Calculated properties

When Sr3In2As4 (C2/m) is calculated with r2SCAN, the mean electron mass is 0.34 electron masses.